Calculated properties

AgFrS (Cmcm, no. 63), neutral $\mathrm{V_{Fr}}$, cell size N$_{atoms}$ = 24 by GAM (remark: doubtful: the moment doesn't fit the electron count, so bands are partly filled on this k-mesh) -> net spin moment of the cell 0.777 μB, largest spin moment on one atom 0.067 μB
Ba2LaNbO6 (C2/m), P substituting for O (5-fold site), 1 in 24 by PBEsol -> net spin moment of the cell 1 μB, largest spin moment on one atom 0.454 μB
LiBaBi (P4/nmm), neutral Bi vacancy, 24-atom cell by r2SCAN (remark: doubtful) -> net spin moment of the cell 0.162 μB, largest spin moment on one atom 0.024 μB
zinc-blende BeSe (F-43m), Fe substituting for Be, 1 in 27 by WC -> net spin moment of the cell 3.998 μB, largest spin moment on one atom 3.118 μB
Sr2H3NO6 (P-62m), Si substituting for N, 25% Si by r2SCAN -> net spin moment of the cell 1 μB, largest spin moment on one atom 0.088 μB
AlHfNbO$_6$ (P4$_2$nm, no. 102), neutral $\mathrm{V_{Nb}}$, cell size N$_{atoms}$ = 36 by HLE17 -> net spin moment of the cell 5.002 μB, largest spin moment on one atom 1.040 μB
graphite (C) (P6$_3$/mmc, no. 194), $\mathrm{Cl_{C}}$ (site 2 of 2), 2.78% Cl doping by LC-ωPBE (remark: doubtful: a missing or small moment may come from starting with too little spin, or none) -> net spin moment of the cell 0.000 μB, largest spin moment on one atom 0.000 μB
Al$_4$Ga$_2$N$_3$P$_3$ (Cm, no. 8), neutral $\mathrm{V_{Ga}}$ (3-fold site), cell size N$_{atoms}$ = 24 by r2SCAN (remark: doubtful: the moment doesn't fit the electron count, so bands are partly filled on this k-mesh) -> net spin moment of the cell 1.653 μB, largest spin moment on one atom 0.341 μB